Calculated properties

MS-B86bl predicts that rhombohedral CuInTe2 (R3m, no. 160) (remark: doubtful: it includes the strain energy of another functional's geometry) has an energy relative to the I-42d structure of 46.98 meV/atom.
optB88-vdW predicts that tetragonal RhCu2Al (P4mm, no. 99) has a density of states within about 0.2 eV of the Fermi level of 0.386 states/eV per atom and a mean Fermi velocity of 4.957 10⁵ m/s.
PET-OMat-S (machine-learned potential) predicts that Hf3ScPd2Au6 (I4mm) has a volume of 18.2 Å³/atom.
vdW-DF-cx predicts that Ir3Ga (Cmmm) has a density of states within about 0.2 eV of the Fermi level of 0.744 states/eV per atom and a mean Fermi velocity of 4.824 10⁵ m/s.